Compound, System, Theory, Greatest force pulling the H back [eV/Å], Rise of the H at the greatest force [Å], Angle of its flight from the normal (as the H comes clear) [degrees], Kinetic energy of its lateral motion (as the H comes clear) [eV], Kinetic energy of the slab (as the H comes clear) [eV], Largest displacement in the slab (as the H comes clear) [Å]
"silicon (100)-(2×1) whose dimers each carry one OH and one hydrogen, with all OH on one side of the row", "recoil ejection of H from the surface, H atom 0.64 Å below the topmost atom, with 1 H-Si bond to the surface, 3.692 eV recoil along the outward surface normal, 1.18 nm² cell, 0 K, single trajectory", r2SCAN molecular dynamics, 2.85, 0.53, 27, 0.05, 0.03, 0.07
β-Si3N4(0001) functionalized with 6.0 F/nm² and 6.0 NH/nm², "recoil ejection of H from the surface, kick 25° from the outward normal at a random open azimuth to the H atom, which has 1 H-N bond to the surface and lies 0.45 Å below the highest atom, 1.50 nm² cell at 0 K, one trajectory after a recoil of 5.845 eV", r2SCAN molecular dynamics, 5.52, 0.47, 34, 0.16, 0.19, 0.16
"GaN(10-10), with one F on each top Ga and one H on each top N", "recoil ejection of H from the surface, kick along the outward normal to the H atom, which has 1 H-N bond to the surface and lies 0.65 Å below the highest atom, 0.99 nm² cell at 0 K, one trajectory after a recoil of 5.469 eV", r2SCAN molecular dynamics, 4.96, 0.44, 18, 0.02, 0.10, 0.07